At the r2SCAN+rVV10 level, AlN(11-20) (P6₃mc) covered by Ti₅Te₄(110) (I4/m) shows a shortest distance across of 2.10 Å and an interface dipole of 0.102 eV.

According to r2SCAN meta-GGA, Mn₂Fe₃Si (space group R-3m, rhombohedral) has a volume of 12.7 Å³ per atom.

At the r2SCAN meta-GGA level, the (001) surface of FeB-type YPt (space group Pnma) shows a work function of 3.18 eV.

According to r2SCAN meta-GGA, a film of Cd on ZnS(001) has an interface energy of 0.196 J/m².

According to r2SCAN+rVV10, ZrSiO₄(100) (I4₁/amd) covered by HfSiO₄(100) (I4₁/amd) has a work of separation of 2.67 J/m², a shortest distance across of 2.11 Å and an interface dipole of 0.0359 eV.

According to rev-vdW-DF2, eta-Ti₃N₂ (space group R-3m, rhombohedral) has a formation energy of -1.64 eV per atom.

At the r2SCAN+rVV10 level, Nb₃N₂ (space group Pbcn, orthorhombic) shows a volume of 12.3 Å³ per atom.

At the r2SCAN+rVV10 level, RbHoS₂(11-20) (R-3m) covered by La₂O₃(01-11) (P-3m1), lattice match 2 shows a work of separation of 0.930 J/m², a shortest distance across of 2.15 Å and an interface dipole of -0.493 eV.

At the r2SCAN+rVV10 level, NaI(110) (Fm-3m) covered by Mg₂Si(110) (Fm-3m), lattice match 2 shows a work of separation of 0.390 J/m², a shortest distance across of 2.85 Å and an interface dipole of 0.920 eV.

At the r2SCAN+rVV10 level, C(111) (Fd-3m) covered by V₂AlC(0001) (P6₃/mmc) shows a shortest distance across of 2.05 Å.

According to r2SCAN meta-GGA, ordered MgTe₀.₁₂₅S₀.₈₇₅ (space group F-43m, cubic) has a formation energy of -1.54 eV per atom.

At the r2SCAN+rVV10 level, Ba₂ZnSb₂(010) (Ibam) covered by BaTe(100) (Fm-3m) shows a work of separation of 0.760 J/m², a shortest distance across of 3.45 Å and an interface dipole of 0.303 eV.

According to r2SCAN meta-GGA, V₅CuB₆ (space group Amm2, orthorhombic) has a formation energy of -0.69 eV per atom.

According to r2SCAN+rVV10 with HSE06 band edges, ML WSSe (Se side down) in contact with graphite (remark: this method failed a lab check: a barrier's change between two contacts, against spectra) has an electron barrier of 1.19 eV and a hole barrier of 0.742 eV.

According to r2SCAN+rVV10 with HSE06 band edges, P63/mmc Ti2AlN(10-10) on P42/mnm GeO2(100) (remark: this method failed a lab check: a barrier's change between two metals on one substrate) has an electron barrier of -0.134 eV and a hole barrier of 3.88 eV.

According to r2SCAN+rVV10, GeSe(100) (Pnma) covered by CaTe(100) (Fm-3m) has a work of separation of 0.453 J/m², a shortest distance across of 3.07 Å and an interface dipole of -0.526 eV.